Computed values

Calculations on the point defect Al(Zn) in ZnHgMg2S4 (space group No. 121) (under the most favorable growth conditions for the defect) with r2SCAN with HSE06 band edges (remark: further charges may be stable) yield a formation energy with Fermi level at valence band top (charge +1) of -1.74 eV and a formation energy with Fermi level at valence band top (charge -1) of 4.15 eV.
Calculations on the point defect N(S) in wurtzstannite SnZnCu2S4 (Wyckoff site 2a, (x, y, z) = (0, 0.67, 0.38), atomic chemical potentials minimizing the defect formation energy) with r2SCAN with HSE06 band edges (remark: further charges may be stable) yield a formation energy with Fermi level at valence band top (charge 0) of 2.77 eV and a formation energy with Fermi level at valence band top (charge -1) of 3.23 eV.
Calculations on La on Hf's site in monoclinic HfO2 (space group P21/c) (in the growth that favours it most) with r2SCAN with HSE06 band edges yield a formation energy with Fermi level at valence band top (charge +1) of 2.70 eV, a formation energy with Fermi level at valence band top (charge 0) of 3.24 eV and a formation energy with Fermi level at valence band top (charge -1) of 4.03 eV.
Calculations on a configurationally random alloy of Y0.75Sc0.25Ni4As2 (space group No. 136) with r²SCAN yield a volume of 13.7 Å³/atom.